According to r²SCAN, ZrMn3FePt5 [Pm] has a net spin moment of 0.00 μB/atom. At the r2SCAN+rVV10 level, cubic TiSnO3 [Pm-3m] shows a formation energy per atom of -2.42 eV atom⁻¹. According to GGA-PBE, Mn3Fe3Si2P [P-62m] has a site magnetic moment (max.) of 2.77 Bohr magnetons, a saturation magnetization of 1.40 T, a spin polarization ratio at the Fermi energy (absolute value) of 26 % and an energetic preference for ferromagnetism over the lowest-lying alternative ordering of 114 meV per magnetic atom. At the r²SCAN level, MgCuBe [P4122] shows a mean atomic volume of 12.7 Å³/atom. At the PET-OMat level, TbLuCF2 [P3m1] (temperature: 1200) shows an average linear CTE (300–1200 K, MD with a universal MLIP) of 19.0 10⁻⁶/K and an axial CTE anisotropy α_max − α_min (300–1200 K, universal MLIP MD) of 13.2 10⁻⁶/K. At the HSE level, PbLa3Te3 [C2] shows a calculated energy gap of 0.16 eV. According to r2SCAN+rVV10, Tl3WO3F3 [P21] has a formation energy per atom of -2.09 eV atom⁻¹. According to r²SCAN, Na4Sn3S8 [P-4] has a net spin moment of 0.00 μB/atom. At the r2SCAN+rVV10 level, KPbBiCl6 [F-43m] shows a mean atomic volume of 37.1 Å³/atom. At the r²SCAN level, AgHg2GaTe4 [P-4m2] shows a mean atomic volume of 33.6 Å³/atom. According to DD-r2SCANH with spin-orbit coupling, LaRhS3 [Pnma] has a difference between the lowest direct and fundamental band gaps (E_dir − E_g) in DD-r2SCANH of 0.00 eV. According to HSE, beryllium silicon nitride (BeSiN2) [Cm] has a calculated energy gap of 5.37 eV.